Crystal  Symmetry  System  Functional  Remark  Result
monoclinic Y2NiGe  P21/m  -  PET-OMat-S (machine-learned potential)  -  volume 21.8 Å³/atom
tetragonal Fe2IrAl3  P4/mmm  (1 1 0) face, 6.2-Å-thick slab  mBEEF  -  calculated band gap 0.00 eV
tetragonal NbRh2Cu  P4/mmm  neutral niobium-on-copper antisite defect, 32 atoms/cell  r2SCAN meta-GGA  -  mean outward shift of the defect site's first shell of neighbours 0.049 Å; largest shift of a host atom 0.054 Å
trigonal In5Ga3Se5S3  P3m1  neutral indium vacancy (site 4 of 5), 48 atoms/cell  r2SCAN meta-GGA  doubtful: the moment doesn't fit the electron count, so bands are partly filled on this k-mesh  net spin moment of the cell 0.875 μB; largest spin moment on one atom 0.090 μB
orthorhombic Ba3Pd2Ga2  Immm  -  WC  -  density of states within about 0.2 eV of the Fermi level 0.604 states/eV per atom
monoclinic In7GaSe8  Cm  nanosheet, 1L  HSE06+D3(BJ)  -  calculated band gap 2.39 eV
antifluorite lithium sulfide  -  (1 1 0) face, 4.0-Å-thick slab  HSE06@PBE  -  ionization potential 5.95 eV
tetragonal In2PBi  I-42d  neutral indium vacancy, 32-atom simulation cell, with respect to the elemental phases  DFT (PBEsol)  doubtful  formation energy 2.13 eV